{"formula": "CH3CC adspecies on the Al termination of Al3Ta(110)", "xc": "rev-vdW-DF2", "remark": "this method missed its lab check", "energy of formation from CH4(g) and H2(g) [eV]": 3.71}
{"formula": "bare Cu(111) surface", "case": "reaction Ru(tmm)(CO)3 → Ru(tmm)(CO)2* + CO* (Ru(tmm)(CO)3 = tricarbonyl(trimethylenemethane)ruthenium) at a full inhibitor layer of ethanol (bound by EtOH → C2H5O* + ½ H2; 4.7 per nm²), 1.48 nm² supercell", "xc": "optB88-vdW//r2SCAN+rVV10", "remark": "not checked against measurements; the inhibitors move aside, over an unknown barrier; the top may be a constrained point on the way into the layer", "transition-state energy referenced to the reactants at infinite separation [eV]": 1.09, "activation energy from the adsorbed state [eV]": 1.58, "change in transition-state energy on inhibition, inhibited minus uninhibited, most favourable site on each surface [eV]": 1.13}
{"formula": "fluorite CaF2", "case": "H(i), q = -1", "xc": "r²SCAN", "remark": "such values missed their lab check, which had only other elements", "initial-state F 1s core-level binding-energy shift relative to the perfect crystal, averaged over 8 atoms 2.5 Å from the defect center [eV]": -0.54, "initial-state Ca 2p core-level binding-energy shift relative to the perfect crystal, averaged over 6 atoms 2.6 Å from the defect center [eV]": -0.45, "initial-state F 1s core-level binding energy shift relative to the pristine crystal for an atom 4.5 Å from the defect center [eV]": -0.53, "initial-state Ca 2p core-level binding energy shift relative to the pristine crystal for an atom 4.7 Å from the defect center [eV]": -0.53}
{"formula": "amorphous mixed oxide of indium, gallium and zinc in the atomic proportions 3:1:2", "case": "Ga atom (bonded to 5 O; 2.97 Å from the defect) at interstitial H (charge +1; as a hydroxyl; nearest metals In at 2.5 Å, Zn at 2.5 Å, Zn at 2.5 Å, Ga at 2.7 Å and Ga at 3.0 Å)", "xc": "r²SCAN", "remark": "not checked against measurements; a learned potential made the glass; without the cell's charged background, about 0.2 eV higher per unit of positive charge; with the core hole its sign may differ", "initial-state Ga 1s binding energy relative to the average for gallium in the defect-free film [eV]": -0.10, "initial-state chemical shift of the Ga 1s XPS binding energy from the same atom's defect-free value [eV]": -0.02}